According to LAK on r²SCAN geometries, an In atom (bonded to 6 O; 3.94 Å from the defect) at an O vacancy holding one H (charge +1; as H on metal; the missing O was bonded to 1 In and 3 Zn; nearest metals Zn at 1.9 Å, Zn at 2.0 Å, In at 2.0 Å, Zn at 2.8 Å and Zn at 3.3 Å) in glassy InGaZnO$_{4}$ (remark: such values missed their lab check, which had only other elements; a learned potential made the glass; includes a lasting rearrangement of the glass) has a quadrupole coupling C_Q of ¹¹⁵In of -100 MHz.
At the transition-state theory on HSE06-D3(BJ)//r²SCAN+rVV10 level, 1,2,4-triazole adsorbed on amorphous SiO2 with 4.1 OH per nm² (1.45 nm² cell) (remark: not checked against measurements; one patch of a glass that a learned potential made; the slab has a lower form) shows a Arrhenius activation energy of molecular desorption (250 °C) of 1.14 eV, a log10 of the rate constant of molecular desorption in s⁻¹ (150 °C) of 3.8, a log10 of the rate constant of molecular desorption in s⁻¹ (250 °C) of 6.4, a log10 of the rate constant of molecular desorption in s⁻¹ (350 °C) of 8.1 and a log10 of the rate constant of molecular desorption in s⁻¹ (450 °C) of 9.4.